Calculated properties

| Crystal | Space group | System | Theory | Enthalpy of formation [eV per atom] | measured |
|---|---|---|---|---|---|
| monoclinic Na₃ScF₆ | - | - | DFT (r2SCAN) | -3.54 | - |
| BaAg₂SiS₄ | I222 | - | r2SCAN+rVV10 | -1.07 | - |
| BaTiTeO₆ | P3̄1c | - | DFT (r2SCAN) | -2.48 | - |
| Cu₃Ge₂Nb₂O₁₂ | Pn3̄ | - | r2SCAN+U | -1.94 | - |
| CuMo₂O₇ | P1̄ | - | r2SCAN+U | -1.67 | - |
| BaZrP₂ | I4/mcm | - | DFT (r2SCAN) | -1.09 | - |
| ZrTaGa4 | I-4m2 | - | DFT (r2SCAN) | -0.38 | - |
| PbZn(BO3)2 | P21/c | - | DFT (r2SCAN) | -1.91 | - |
| B-Ta₂O₅ | C2/c | - | hybrid DFT (HSE06) | -2.93 | Ta2O5 (phase not stated): formation enthalpy = -489 kcal/mol (298 K) |
| CoNi7Si16H | I4mm | no spin | DFT (r2SCAN) | -0.30 | - |
| La₃Y₂Ga₃O₁₂ | Ia3̄d | - | DFT (r2SCAN) | -3.21 | - |
| Rb₄AsCl₃ | P2₁ | - | r2SCAN+rVV10 | -1.83 | - |